Calculated properties

Within r2SCAN, rhombohedral Sn2LiNaCl6 (R3, rhombohedral) is found to have a Debye temperature from elastic constants of 143.5 K.
tetragonal MgAg2GeTe4 (I-4, tetragonal) was studied in r2SCAN, where its Debye temperature from elastic constants equals 169.9 K.
tetragonal MnV3 (P4/mmm, tetragonal) was studied in PBEsol, where its Debye temperature from elastic constants equals 518.3 K.
Within PBEsol, KTiO3 (C2/m) is found to have a Debye temperature from elastic constants of 543.7 K.